Relaxed structures from a DFT study of Ga on Nb's site at the 1/2⟨111⟩ screw dislocation in Nb (Im-3m)

They can include metastable forms and reference structures, such as a clean host or a free molecule. Learned potentials proposed many of the starting structures, and made any amorphous part.

The defect in the dipole's cell (GaNb404), relaxed in PBEsol with the first 222 atoms held:
405
Lattice="20.0833 -20.8592 1.4861 20.0833 20.8592 -1.4861 0 0 8.5031" pbc="T T T"
Nb 20.99 17.399 -1.175
Nb 11.526 10.426 -0.655
Nb 15.645 8.146 -0.403
Nb 15.648 12.7 -0.422
Nb 23.69 12.772 -0.394
Nb 19.711 10.424 -0.332
Nb 19.703 15.042 -0.294
Nb 15.62 3.591 -0.241
Nb 6.013 5.881 -0.106
Nb 19.572 19.676 -0.13
Nb 15.473 -1.025 0.122
Nb 10.142 3.651 0.221
Nb 10.147 8.156 0.206
Nb 4.822 -1.022 0.353
Nb 26.31 12.783 0.428
Nb 14.277 5.873 0.534
Nb 14.278 10.423 0.451
Nb 11.457 -8.085 0.644
Nb 11.462 -3.385 0.558
Nb 18.362 8.129 0.621
Nb 18.365 12.718 0.604
Nb 22.359 15.099 0.624
Nb 8.775 1.329 0.714
Nb 4.669 3.598 0.686
Nb 18.322 17.317 0.713
Nb 7.535 -5.726 0.917
Nb 14.212 1.311 0.86
Nb 8.76 5.883 1.038
Nb 18.024 -5.757 1.225
Nb 3.562 -3.392 1.203
Nb 7.447 -1.036 1.178
Nb 18.022 -15.104 1.255
Nb 22.016 -12.722 1.275
Nb 18.009 -10.43 1.293
Nb 14.088 -3.372 1.294
Nb 12.903 8.155 1.34
Nb 26.103 -10.428 1.428
Nb 14.072 -8.076 1.438
Nb 3.401 1.272 1.47
Nb 12.898 3.611 1.486
Nb 17.011 10.423 1.508
Nb 24.991 15.132 1.475
Nb 17.003 5.857 1.586
Nb 21.047 12.747 1.558
Nb 17.01 14.989 1.551
Nb 10.148 -5.739 1.67
Nb 10.145 -1.034 1.655
Nb 20.99 17.399 1.659
Nb 7.389 3.617 1.793
Nb 20.809 -19.681 2.008
Nb 6.207 -3.37 2.03
Nb 16.736 -3.391 2.119
Nb 12.847 -1.041 2.131
Nb 20.678 -15.047 2.173
Nb 20.67 -10.429 2.211
Nb 11.53 5.879 2.225
Nb 11.526 10.426 2.18
Nb 16.691 -12.777 2.273
Nb 24.733 -12.705 2.3
Nb 16.692 -8.084 2.259
Nb 2.158 -1.094 2.29
Nb 12.761 -5.727 2.421
Nb 6.077 1.315 2.434
Nb 15.645 8.146 2.431
Nb 15.648 12.7 2.413
Nb 23.69 12.772 2.44
Nb 28.855 -10.43 2.534
Nb 19.711 10.424 2.502
Nb 19.703 15.042 2.541
Nb 11.511 1.324 2.578
Nb 15.62 3.591 2.593
Nb 8.84 -8.084 2.707
Nb 6.013 5.881 2.729
Nb 19.572 19.676 2.705
Nb 8.831 -3.384 2.768
Nb 15.473 -1.025 2.956
Nb 10.147 8.156 3.04
Nb 19.392 -17.403 3.054
Nb 19.336 -8.107 3.14
Nb 10.142 3.651 3.055
Nb 23.371 -14.994 3.162
Nb 19.334 -12.752 3.156
Nb 23.37 -10.428 3.205
Nb 15.388 -5.726 3.211
Nb 4.822 -1.022 3.187
Nb 15.38 -10.431 3.275
Nb 14.278 10.423 3.285
Nb 26.31 12.783 3.262
Nb 27.473 -12.699 3.39
Nb 11.462 -3.385 3.392
Nb 14.277 5.873 3.369
Nb 18.365 12.718 3.439
Nb 11.457 -8.085 3.478
Nb 8.775 1.329 3.548
Nb 4.669 3.598 3.52
Nb 18.362 8.129 3.456
Nb 22.359 15.099 3.459
Nb 18.322 17.317 3.547
Nb 14.212 1.311 3.694
Nb 7.535 -5.726 3.752
Nb 8.76 5.883 3.872
Nb 22.059 -17.322 4
Nb 3.562 -3.392 4.038
Nb 7.447 -1.036 4.012
Nb 18.022 -15.104 4.089
Nb 22.016 -12.722 4.109
Nb 18.009 -10.43 4.128
Nb 18.024 -5.757 4.059
Nb 14.088 -3.372 4.128
Nb 12.903 8.155 4.175
Nb 26.103 -10.428 4.262
Nb 14.072 -8.076 4.272
Nb 3.401 1.272 4.305
Nb 12.898 3.611 4.321
Nb 17.011 10.423 4.342
Nb 24.991 15.132 4.309
Nb 17.003 5.857 4.421
Nb 21.047 12.747 4.392
Nb 17.01 14.989 4.386
Nb 10.148 -5.739 4.504
Nb 10.145 -1.034 4.489
Nb 20.99 17.399 4.494
Nb 7.389 3.617 4.627
Nb 20.809 -19.681 4.843
Nb 6.207 -3.37 4.864
Nb 20.678 -15.047 5.007
Nb 20.67 -10.429 5.046
Nb 16.736 -3.391 4.953
Nb 12.847 -1.041 4.966
Nb 11.526 10.426 5.014
Nb 16.691 -12.777 5.107
Nb 24.733 -12.705 5.135
Nb 16.692 -8.084 5.093
Nb 2.158 -1.094 5.124
Nb 11.53 5.879 5.059
Nb 15.648 12.7 5.247
Nb 12.761 -5.727 5.255
Nb 6.077 1.315 5.268
Nb 15.645 8.146 5.265
Nb 19.711 10.424 5.336
Nb 23.69 12.772 5.275
Nb 28.855 -10.43 5.368
Nb 11.511 1.324 5.412
Nb 15.62 3.591 5.428
Nb 19.703 15.042 5.375
Nb 8.84 -8.084 5.541
Nb 19.572 19.676 5.539
Nb 8.831 -3.384 5.602
Nb 6.013 5.881 5.563
Nb 15.473 -1.025 5.79
Nb 19.392 -17.404 5.888
Nb 10.142 3.651 5.89
Nb 10.147 8.156 5.874
Nb 23.371 -14.994 5.996
Nb 19.334 -12.752 5.99
Nb 23.37 -10.427 6.039
Nb 19.336 -8.107 5.975
Nb 15.388 -5.726 6.045
Nb 4.822 -1.022 6.022
Nb 15.38 -10.431 6.11
Nb 14.278 10.423 6.12
Nb 26.31 12.783 6.096
Nb 27.473 -12.699 6.225
Nb 11.462 -3.385 6.226
Nb 14.277 5.873 6.203
Nb 11.457 -8.085 6.313
Nb 18.362 8.129 6.29
Nb 18.365 12.718 6.273
Nb 22.359 15.099 6.293
Nb 8.775 1.329 6.382
Nb 4.669 3.598 6.355
Nb 18.322 17.317 6.382
Nb 14.212 1.311 6.529
Nb 7.535 -5.726 6.586
Nb 8.76 5.883 6.706
Nb 22.059 -17.322 6.834
Nb 7.447 -1.036 6.847
Nb 18.022 -15.104 6.923
Nb 22.016 -12.722 6.943
Nb 18.024 -5.757 6.894
Nb 3.562 -3.392 6.872
Nb 18.009 -10.43 6.962
Nb 14.088 -3.372 6.962
Nb 12.903 8.155 7.009
Nb 26.103 -10.428 7.097
Nb 14.072 -8.075 7.106
Nb 3.401 1.272 7.139
Nb 24.991 15.132 7.143
Nb 12.898 3.611 7.155
Nb 17.011 10.423 7.177
Nb 21.047 12.747 7.226
Nb 17.01 14.989 7.22
Nb 10.148 -5.739 7.339
Nb 10.145 -1.034 7.324
Nb 17.003 5.857 7.255
Nb 7.389 3.617 7.461
Nb 20.809 -19.681 7.677
Nb 6.207 -3.37 7.699
Nb 20.678 -15.047 7.841
Nb 16.736 -3.391 7.787
Nb 12.847 -1.041 7.8
Nb 16.691 -12.777 7.942
Nb 20.67 -10.429 7.88
Nb 16.692 -8.084 7.927
Nb 11.53 5.879 7.894
Nb 24.733 -12.705 7.969
Nb 2.158 -1.094 7.958
Nb 12.761 -5.727 8.089
Nb 6.077 1.315 8.103
Nb 28.855 -10.43 8.202
Nb 11.511 1.324 8.247
Nb 8.84 -8.084 8.375
Nb 8.831 -3.384 8.437
Nb 19.392 -17.403 8.723
Nb 23.371 -14.994 8.831
Nb 19.334 -12.752 8.824
Nb 19.336 -8.107 8.809
Nb 15.38 -10.431 8.944
Nb 23.37 -10.427 8.874
Nb 15.388 -5.726 8.88
Nb 27.473 -12.699 9.059
Nb 22.059 -17.322 9.669
Nb 27.621 10.423 -0.591
Nb 23.688 8.089 -0.385
Nb 19.691 5.812 -0.263
Nb 23.615 3.405 -0.242
Nb 34.163 3.361 -0.166
Nb 19.56 1.174 -0.063
Nb 30.186 1.009 0.102
Nb 30.196 5.682 0.186
Nb 27.498 -3.579 0.43
Nb 36.982 -1.273 0.405
Nb 26.312 8.074 0.445
Nb 26.217 3.422 0.603
Nb 22.373 10.428 0.588
Nb 32.933 1.022 0.69
Nb 36.818 3.39 0.671
Nb 22.345 5.759 0.653
Nb 18.31 3.532 0.764
Nb 31.618 -5.89 0.854
Nb 22.242 1.09 0.854
Nb 32.822 5.701 0.947
Nb 18.137 -1.1 1.015
Nb 22.079 -3.527 1.118
Nb 26.22 -1.271 1.068
Nb 35.72 -3.605 1.192
Nb 31.62 -1.31 1.162
Nb 28.923 8.058 1.228
Nb 22.024 -8.128 1.263
Nb 28.864 3.301 1.268
Nb 12.906 12.694 1.323
Nb 14.063 -12.796 1.446
Nb 26.106 -5.853 1.355
Nb 25.006 10.426 1.438
Nb 35.556 1.022 1.516
Nb 24.974 5.755 1.52
Nb 21.043 8.106 1.572
Nb 10.15 -10.441 1.678
Nb 30.229 -8.162 1.678
Nb 30.26 -3.665 1.672
Nb 24.909 1.052 1.737
Nb 20.975 3.454 1.701
Nb 16.89 1.266 1.822
Nb 20.814 -1.186 1.939
Nb 31.517 3.354 1.905
Nb 34.368 -5.887 1.987
Nb 31.532 8.058 1.995
Nb 20.691 -5.811 2.144
Nb 24.771 -3.571 2.145
Nb 27.622 10.424 2.244
Nb 24.739 -8.14 2.288
Nb 28.946 -1.42 2.289
Nb 34.318 -1.323 2.275
Nb 27.61 5.684 2.284
Nb 38.225 1.092 2.42
Nb 12.761 -10.44 2.468
Nb 28.849 -5.884 2.506
Nb 27.571 0.985 2.527
Nb 23.691 8.081 2.457
Nb 23.64 3.39 2.596
Nb 19.693 5.81 2.573
Nb 34.17 3.364 2.668
Nb 19.57 1.171 2.763
Nb 33.004 -3.63 2.924
Nb 23.514 -1.248 2.88
Nb 30.272 1.005 2.943
Nb 19.402 -3.461 3.007
Nb 30.216 5.706 3.025
Nb 23.387 -5.847 3.137
Nb 15.381 -15.141 3.232
Nb 36.99 -1.274 3.239
Nb 27.489 -3.607 3.268
Nb 26.317 8.073 3.283
Nb 27.475 -8.156 3.379
Nb 26.286 3.345 3.427
Nb 22.373 10.429 3.421
Nb 32.938 1.021 3.514
Nb 36.822 3.392 3.504
Nb 22.35 5.754 3.492
Nb 18.312 3.531 3.596
Nb 31.623 -5.897 3.691
Nb 22.238 1.086 3.69
Nb 18.14 -1.098 3.848
Nb 32.829 5.706 3.783
Nb 26.204 -1.277 3.897
Nb 35.717 -3.606 4.027
Nb 22.084 -3.523 3.956
Nb 31.649 -1.354 4.007
Nb 22.023 -8.129 4.098
Nb 28.903 3.33 4.113
Nb 28.921 8.057 4.062
Nb 26.109 -5.855 4.193
Nb 12.906 12.693 4.16
Nb 14.063 -12.797 4.278
Nb 35.568 1.022 4.346
Nb 24.993 5.728 4.337
Nb 25.006 10.427 4.274
Nb 21.044 8.107 4.407
Nb 10.15 -10.443 4.511
Nb 30.23 -8.164 4.514
Nb 30.251 -3.653 4.515
Nb 20.981 3.457 4.531
Nb 24.924 1.04 4.582
Nb 16.888 1.266 4.654
Nb 31.544 3.373 4.742
Nb 34.372 -5.895 4.822
Nb 20.814 -1.192 4.769
Nb 31.533 8.066 4.832
Nb 20.693 -5.808 4.979
Nb 24.779 -3.563 4.973
Nb 24.739 -8.138 5.126
Nb 28.911 -1.347 5.088
Nb 34.318 -1.326 5.112
Nb 27.611 5.69 5.135
Nb 27.622 10.422 5.076
Nb 12.763 -10.438 5.301
Nb 28.85 -5.878 5.34
Nb 38.223 1.091 5.258
Nb 23.693 8.082 5.29
Nb 23.638 3.39 5.422
Nb 19.693 5.811 5.405
Nb 27.594 1.027 5.475
Nb 34.174 3.367 5.501
Nb 19.569 1.175 5.597
Nb 23.519 -1.245 5.731
Nb 30.354 1.01 5.743
Nb 33.003 -3.632 5.763
Nb 19.399 -3.462 5.84
Nb 30.219 5.717 5.854
Nb 23.393 -5.84 5.974
Nb 15.386 -15.137 6.067
Nb 27.491 -3.572 6.105
Nb 36.981 -1.276 6.075
Nb 26.311 8.07 6.114
Nb 27.477 -8.149 6.215
Nb 26.268 3.355 6.271
Nb 36.819 3.393 6.341
Nb 22.349 5.762 6.321
Nb 22.374 10.427 6.255
Nb 32.953 1.019 6.356
Nb 18.311 3.533 6.432
Nb 31.617 -5.887 6.521
Nb 22.202 1.091 6.506
Nb 32.828 5.708 6.621
Nb 26.209 -1.222 6.74
Nb 18.141 -1.098 6.683
Nb 22.085 -3.526 6.789
Nb 22.025 -8.127 6.931
Nb 35.719 -3.609 6.863
Nb 31.597 -1.352 6.856
Nb 28.909 3.316 6.943
Nb 28.922 8.063 6.899
Nb 26.111 -5.844 7.029
Nb 12.907 12.691 6.993
Nb 14.064 -12.795 7.115
Nb 25.006 10.431 7.107
Nb 35.56 1.021 7.183
Nb 24.991 5.72 7.175
Nb 21.042 8.108 7.24
Nb 10.151 -10.44 7.347
Nb 30.23 -8.159 7.348
Nb 30.248 -3.648 7.339
Nb 24.819 1.066 7.402
Nb 20.974 3.46 7.37
Nb 16.89 1.265 7.488
Nb 20.809 -1.188 7.608
Nb 31.528 3.353 7.579
Nb 34.367 -5.889 7.657
Nb 31.531 8.063 7.67
Nb 20.692 -5.809 7.814
Nb 24.788 -3.531 7.813
Nb 28.859 -1.268 7.928
Nb 34.308 -1.324 7.948
Nb 24.739 -8.138 7.958
Nb 27.597 5.706 7.962
Nb 12.763 -10.438 8.136
Nb 38.226 1.091 8.091
Nb 28.849 -5.869 8.173
Ga 27.409 1.113 8.253
Nb 32.998 -3.622 8.593
Nb 23.493 -1.241 8.557
Nb 19.399 -3.461 8.675
Nb 23.389 -5.842 8.802
Nb 15.384 -15.137 8.903
Nb 27.475 -8.153 9.047

The defect in the dipole's cell (GaNb404), relaxed in PBEsol with the first 222 atoms held:
405
Lattice="20.0833 -20.8592 1.4861 20.0833 20.8592 -1.4861 0 0 8.5031" pbc="T T T"
Nb 20.99 17.399 -1.175
Nb 27.617 10.427 -0.593
Nb 15.645 8.146 -0.403
Nb 23.69 12.772 -0.394
Nb 19.699 5.807 -0.261
Nb 19.711 10.424 -0.332
Nb 19.703 15.042 -0.294
Nb 15.62 3.591 -0.241
Nb 6.013 5.881 -0.106
Nb 15.473 -1.025 0.122
Nb 10.142 3.651 0.221
Nb 10.147 8.156 0.206
Nb 4.822 -1.022 0.353
Nb 26.31 12.783 0.428
Nb 14.277 5.873 0.534
Nb 11.457 -8.085 0.644
Nb 11.462 -3.385 0.558
Nb 18.362 8.129 0.621
Nb 22.372 10.425 0.586
Nb 18.365 12.718 0.604
Nb 22.359 15.099 0.624
Nb 8.775 1.329 0.714
Nb 4.669 3.598 0.686
Nb 18.316 3.533 0.764
Nb 7.535 -5.726 0.917
Nb 14.212 1.311 0.86
Nb 8.76 5.883 1.038
Nb 18.024 -5.757 1.225
Nb 3.562 -3.392 1.203
Nb 7.447 -1.036 1.178
Nb 18.022 -15.104 1.255
Nb 22.016 -12.722 1.275
Nb 18.009 -10.43 1.293
Nb 14.088 -3.372 1.294
Nb 12.903 8.155 1.34
Nb 14.072 -8.076 1.438
Nb 25.001 10.426 1.438
Nb 3.401 1.272 1.47
Nb 12.898 3.611 1.486
Nb 17.011 10.423 1.508
Nb 24.991 15.132 1.475
Nb 17.003 5.857 1.586
Nb 21.045 8.102 1.573
Nb 21.047 12.747 1.558
Nb 10.149 -10.432 1.682
Nb 10.148 -5.739 1.67
Nb 10.145 -1.034 1.655
Nb 20.99 17.399 1.659
Nb 16.892 1.268 1.823
Nb 7.389 3.617 1.793
Nb 20.809 -19.681 2.008
Nb 6.207 -3.37 2.03
Nb 16.736 -3.391 2.119
Nb 12.847 -1.041 2.131
Nb 20.678 -15.047 2.173
Nb 20.67 -10.429 2.211
Nb 11.53 5.879 2.225
Nb 27.617 10.427 2.242
Nb 16.691 -12.777 2.273
Nb 24.733 -12.705 2.3
Nb 16.692 -8.084 2.259
Nb 2.158 -1.094 2.29
Nb 12.761 -5.727 2.421
Nb 6.077 1.315 2.434
Nb 15.645 8.146 2.431
Nb 23.69 12.772 2.44
Nb 12.764 -10.432 2.472
Nb 19.711 10.424 2.502
Nb 19.703 15.042 2.541
Nb 11.511 1.324 2.578
Nb 15.62 3.591 2.593
Nb 19.699 5.807 2.573
Nb 8.84 -8.084 2.707
Nb 6.013 5.881 2.729
Nb 8.831 -3.384 2.768
Nb 15.473 -1.025 2.956
Nb 10.147 8.156 3.04
Nb 19.392 -17.403 3.054
Nb 19.336 -8.107 3.14
Nb 10.142 3.651 3.055
Nb 23.371 -14.994 3.162
Nb 19.334 -12.752 3.156
Nb 15.388 -5.726 3.211
Nb 4.822 -1.022 3.187
Nb 15.38 -10.431 3.275
Nb 26.31 12.783 3.262
Nb 27.473 -12.699 3.39
Nb 11.462 -3.385 3.392
Nb 14.277 5.873 3.369
Nb 22.372 10.425 3.42
Nb 18.365 12.718 3.439
Nb 11.457 -8.085 3.478
Nb 8.775 1.329 3.548
Nb 4.669 3.598 3.52
Nb 18.362 8.129 3.456
Nb 22.359 15.099 3.459
Nb 18.316 3.533 3.599
Nb 14.212 1.311 3.694
Nb 7.535 -5.726 3.752
Nb 8.76 5.883 3.872
Nb 22.059 -17.322 4
Nb 3.562 -3.392 4.038
Nb 7.447 -1.036 4.012
Nb 18.022 -15.104 4.089
Nb 22.016 -12.722 4.109
Nb 18.009 -10.43 4.128
Nb 18.024 -5.757 4.059
Nb 14.088 -3.372 4.128
Nb 12.903 8.155 4.175
Nb 14.072 -8.076 4.272
Nb 3.401 1.272 4.305
Nb 12.898 3.611 4.321
Nb 17.011 10.423 4.342
Nb 25.001 10.426 4.272
Nb 24.991 15.132 4.309
Nb 17.003 5.857 4.421
Nb 21.044 8.102 4.407
Nb 21.047 12.747 4.392
Nb 10.149 -10.432 4.517
Nb 10.148 -5.739 4.504
Nb 10.145 -1.034 4.489
Nb 20.99 17.399 4.494
Nb 7.389 3.617 4.627
Nb 16.892 1.268 4.657
Nb 20.809 -19.681 4.843
Nb 6.207 -3.37 4.864
Nb 20.678 -15.047 5.007
Nb 20.67 -10.429 5.046
Nb 16.736 -3.391 4.953
Nb 12.847 -1.041 4.966
Nb 16.691 -12.777 5.107
Nb 24.733 -12.705 5.135
Nb 16.692 -8.084 5.093
Nb 2.158 -1.094 5.124
Nb 11.53 5.879 5.059
Nb 27.617 10.427 5.076
Nb 12.764 -10.432 5.306
Nb 12.761 -5.727 5.255
Nb 6.077 1.315 5.268
Nb 15.645 8.146 5.265
Nb 19.711 10.424 5.336
Nb 23.69 12.772 5.275
Nb 11.511 1.324 5.412
Nb 15.62 3.591 5.428
Nb 19.699 5.807 5.407
Nb 19.703 15.042 5.375
Nb 8.84 -8.084 5.541
Nb 8.831 -3.384 5.602
Nb 6.013 5.881 5.563
Nb 15.473 -1.025 5.79
Nb 19.392 -17.404 5.888
Nb 10.142 3.651 5.89
Nb 10.147 8.156 5.874
Nb 23.371 -14.994 5.996
Nb 19.334 -12.752 5.99
Nb 19.336 -8.107 5.975
Nb 15.388 -5.726 6.045
Nb 4.822 -1.022 6.022
Nb 15.38 -10.431 6.11
Nb 26.31 12.783 6.096
Nb 27.473 -12.699 6.225
Nb 11.462 -3.385 6.226
Nb 14.277 5.873 6.203
Nb 11.457 -8.085 6.313
Nb 18.362 8.129 6.29
Nb 22.372 10.425 6.254
Nb 18.365 12.718 6.273
Nb 22.359 15.099 6.293
Nb 8.775 1.329 6.382
Nb 18.316 3.533 6.433
Nb 4.669 3.598 6.355
Nb 14.212 1.311 6.529
Nb 7.535 -5.726 6.586
Nb 8.76 5.883 6.706
Nb 22.059 -17.322 6.834
Nb 7.447 -1.036 6.847
Nb 18.022 -15.104 6.923
Nb 22.016 -12.722 6.943
Nb 18.024 -5.757 6.894
Nb 3.562 -3.392 6.872
Nb 18.009 -10.43 6.962
Nb 14.088 -3.372 6.962
Nb 12.903 8.155 7.009
Nb 14.072 -8.075 7.106
Nb 3.401 1.272 7.139
Nb 25.001 10.426 7.107
Nb 24.991 15.132 7.143
Nb 12.898 3.611 7.155
Nb 21.045 8.102 7.242
Nb 17.011 10.423 7.177
Nb 21.047 12.747 7.226
Nb 10.148 -5.739 7.339
Nb 10.145 -1.034 7.324
Nb 17.003 5.857 7.255
Nb 10.149 -10.432 7.351
Nb 16.892 1.268 7.491
Nb 7.389 3.617 7.461
Nb 20.809 -19.681 7.677
Nb 6.207 -3.37 7.699
Nb 20.678 -15.047 7.841
Nb 16.736 -3.391 7.787
Nb 12.847 -1.041 7.8
Nb 16.691 -12.777 7.942
Nb 20.67 -10.429 7.88
Nb 16.692 -8.084 7.927
Nb 11.53 5.879 7.894
Nb 24.733 -12.705 7.969
Nb 2.158 -1.094 7.958
Nb 12.764 -10.432 8.14
Nb 12.761 -5.727 8.089
Nb 6.077 1.315 8.103
Nb 11.511 1.324 8.247
Nb 8.84 -8.084 8.375
Nb 8.831 -3.384 8.437
Nb 19.392 -17.403 8.723
Nb 23.371 -14.994 8.831
Nb 19.334 -12.752 8.824
Nb 19.336 -8.107 8.809
Nb 15.38 -10.431 8.944
Nb 15.388 -5.726 8.88
Nb 27.473 -12.699 9.059
Nb 22.059 -17.322 9.669
Nb 11.528 10.42 -0.648
Nb 23.688 8.083 -0.383
Nb 15.653 12.702 -0.419
Nb 34.163 3.352 -0.157
Nb 19.575 1.173 -0.072
Nb 19.568 19.677 -0.126
Nb 30.183 0.971 0.22
Nb 30.236 5.72 0.202
Nb 27.523 -3.649 0.444
Nb 36.97 -1.272 0.414
Nb 26.311 8.073 0.437
Nb 14.28 10.424 0.453
Nb 26.283 3.394 0.57
Nb 22.355 5.756 0.647
Nb 32.89 1.031 0.706
Nb 36.813 3.382 0.676
Nb 18.319 17.321 0.715
Nb 22.257 1.081 0.846
Nb 31.63 -5.901 0.852
Nb 26.237 -1.31 0.988
Nb 18.145 -1.095 1.013
Nb 32.844 5.712 0.952
Nb 22.084 -3.536 1.111
Nb 35.702 -3.592 1.196
Nb 31.578 -1.343 1.181
Nb 28.928 8.077 1.232
Nb 22.021 -8.13 1.262
Nb 28.916 3.352 1.29
Nb 12.915 12.689 1.336
Nb 14.072 -12.791 1.448
Nb 26.102 -10.428 1.433
Nb 26.103 -5.894 1.376
Nb 35.545 1.014 1.528
Nb 24.992 5.727 1.493
Nb 17.007 14.996 1.554
Nb 30.237 -8.173 1.69
Nb 30.276 -3.717 1.738
Nb 24.925 1.02 1.726
Nb 20.989 3.45 1.698
Nb 20.828 -1.188 1.934
Nb 31.545 3.374 1.938
Nb 34.371 -5.885 1.991
Nb 31.542 8.074 2.003
Nb 20.689 -5.81 2.142
Nb 24.802 -3.586 2.114
Nb 28.889 -1.355 2.098
Nb 11.53 10.419 2.186
Nb 24.739 -8.144 2.294
Nb 34.293 -1.317 2.295
Nb 27.624 5.725 2.28
Nb 38.218 1.089 2.427
Nb 15.654 12.7 2.415
Nb 28.854 -10.436 2.541
Nb 28.857 -5.901 2.525
Nb 27.542 1.039 2.523
Nb 23.688 8.083 2.45
Nb 23.639 3.393 2.578
Nb 34.167 3.356 2.678
Nb 19.57 19.676 2.709
Nb 19.575 1.173 2.76
Nb 32.991 -3.625 2.936
Nb 23.509 -1.274 2.875
Nb 19.401 -3.457 3.003
Nb 30.235 5.725 3.034
Nb 23.387 -5.847 3.137
Nb 30.211 1.013 3.059
Nb 15.387 -15.143 3.236
Nb 23.37 -10.424 3.21
Nb 36.974 -1.273 3.248
Nb 27.515 -3.605 3.264
Nb 26.311 8.077 3.272
Nb 14.282 10.42 3.289
Nb 27.482 -8.156 3.392
Nb 26.282 3.385 3.39
Nb 32.917 1.024 3.535
Nb 36.819 3.385 3.51
Nb 22.352 5.757 3.482
Nb 18.317 17.32 3.552
Nb 31.632 -5.904 3.704
Nb 22.25 1.087 3.68
Nb 26.201 -1.298 3.83
Nb 18.143 -1.095 3.847
Nb 32.847 5.716 3.791
Nb 22.083 -3.537 3.943
Nb 35.702 -3.596 4.035
Nb 31.576 -1.34 4.001
Nb 22.022 -8.128 4.098
Nb 28.915 3.387 4.136
Nb 28.927 8.075 4.064
Nb 26.113 -5.865 4.199
Nb 12.911 12.694 4.166
Nb 14.072 -12.791 4.283
Nb 26.102 -10.423 4.271
Nb 24.99 5.731 4.323
Nb 35.548 1.015 4.365
Nb 17.008 14.995 4.388
Nb 30.237 -8.168 4.524
Nb 30.242 -3.647 4.545
Nb 20.984 3.452 4.532
Nb 24.899 1.033 4.557
Nb 34.373 -5.881 4.828
Nb 20.821 -1.186 4.77
Nb 31.548 3.373 4.764
Nb 31.544 8.076 4.839
Nb 20.688 -5.808 4.974
Nb 24.795 -3.569 4.97
Nb 28.864 -1.299 5.042
Nb 11.529 10.421 5.02
Nb 24.741 -8.135 5.13
Nb 34.293 -1.319 5.12
Nb 27.621 5.726 5.118
Nb 15.65 12.703 5.25
Nb 27.504 1.105 5.328
Nb 38.218 1.088 5.262
Nb 23.689 8.08 5.287
Nb 28.855 -10.43 5.376
Nb 28.86 -5.873 5.355
Nb 23.636 3.395 5.413
Nb 34.167 3.356 5.514
Nb 19.569 19.677 5.543
Nb 19.572 1.174 5.598
Nb 23.486 -1.265 5.7
Nb 32.965 -3.608 5.783
Nb 19.4 -3.458 5.84
Nb 30.219 1.024 5.874
Nb 30.238 5.723 5.874
Nb 23.371 -10.423 6.043
Nb 23.389 -5.848 5.969
Nb 15.39 -15.142 6.07
Nb 27.527 -3.573 6.105
Nb 36.969 -1.273 6.087
Nb 26.313 8.074 6.107
Nb 14.282 10.421 6.121
Nb 27.479 -8.147 6.227
Nb 26.285 3.384 6.242
Nb 36.813 3.383 6.345
Nb 22.353 5.754 6.316
Nb 32.912 0.998 6.363
Nb 18.317 17.321 6.386
Nb 31.641 -5.91 6.522
Nb 22.247 1.084 6.52
Nb 32.847 5.713 6.626
Nb 26.182 -1.271 6.653
Nb 18.143 -1.095 6.682
Nb 22.079 -3.535 6.78
Nb 31.523 -1.344 6.845
Nb 22.021 -8.129 6.931
Nb 35.699 -3.591 6.867
Nb 28.93 8.077 6.9
Nb 26.122 -5.846 7.037
Nb 28.916 3.368 6.978
Nb 12.913 12.691 7.007
Nb 14.072 -12.792 7.117
Nb 26.102 -10.425 7.102
Nb 35.541 1.014 7.202
Nb 24.992 5.726 7.156
Nb 17.009 14.996 7.222
Nb 30.236 -8.166 7.358
Nb 30.24 -3.66 7.392
Nb 24.917 1.041 7.402
Nb 20.986 3.451 7.368
Nb 20.822 -1.188 7.611
Nb 31.538 3.35 7.608
Nb 34.374 -5.881 7.658
Nb 31.543 8.075 7.671
Nb 20.688 -5.809 7.81
Nb 24.785 -3.585 7.794
Ga 28.805 -1.379 7.823
Nb 24.737 -8.144 7.956
Nb 34.267 -1.315 7.956
Nb 27.625 5.728 7.953
Nb 38.217 1.087 8.095
Nb 28.854 -10.434 8.208
Nb 28.872 -5.891 8.184
Nb 27.543 1.029 8.173
Nb 23.643 3.389 8.248
Nb 23.531 -1.276 8.54
Nb 32.976 -3.618 8.597
Nb 19.4 -3.459 8.673
Nb 23.386 -5.854 8.803
Nb 15.387 -15.144 8.905
Nb 23.37 -10.424 8.878
Nb 27.479 -8.159 9.056
